| crystal | system | method | remark | stable charge from the valence band maximum to the conduction band minimum of Si0.75Ge0.25 [e] |
|---|---|---|---|---|
| Si dangling bond (backed by two Ge and one Si) with P in place of the Si near the interface of HfO2/SiO2 on Si0.75Ge0.25(001) strained to Si | 0.6 Å into the Si0.75Ge0.25 from interface 4, the lower (001) face of Si0.75Ge0.25 against SiO2 | r2SCAN meta-GGA | one site in one model; shallow levels aren't counted | 0.00 |
| Si dangling bond (backed by two Si and one Ge) with added F near the interface of SiO2 on Si0.75Ge0.25(110) strained to Si | 0.9 Å into the Si0.75Ge0.25 from interface 2 | HISS | one site in one model; shallow levels aren't counted; a lower structure may be missing | 0.00 |